Simulation summary

| compound | system | method | remark | result |
|---|---|---|---|---|
| fluorinated α-Al2O3(0001), with 15.3 bridging F per nm² | recoil ejection of F from the surface, kick 25° from the outward normal at a random open azimuth to the F atom, which has 2 F-Al bonds to the surface and is outermost, 1.37 nm² cell at 0 K, one trajectory after a recoil of 9.549 eV | r2SCAN molecular dynamics | - | force pulling the F back (at 6.6 fs) 3.74 eV/Å; force pulling the F back (at 13.12 fs) 3.27 eV/Å; force pulling the F back (at 20.9 fs) 2.33 eV/Å; force pulling the F back (at 30.24 fs) 1.71 eV/Å; force pulling the F back (at 41.29 fs) 0.93 eV/Å; force pulling the F back (at 53.9 fs) 0.47 eV/Å |
| initially bare amorphous HfO2, then with 0.8 HF per nm² added | recoil ejection of F from the surface, kick along the outward normal to the F atom, which has 1 F-Hf bond to the surface and lies 0.21 Å below the highest atom, 1.19 nm² cell at 0 K, one trajectory after a recoil of 7.94 eV | r2SCAN molecular dynamics | the fragment may still share charge with the slab where its flight was stopped; a learned potential made the glass | force pulling the F back (at 6.2 fs) 3.58 eV/Å; force pulling the F back (at 13.25 fs) 2.65 eV/Å; force pulling the F back (at 19.95 fs) 1.93 eV/Å; force pulling the F back (at 28.84 fs) 1.25 eV/Å; force pulling the F back (at 37.84 fs) 0.89 eV/Å; force pulling the F back (at 48.34 fs) 0.50 eV/Å |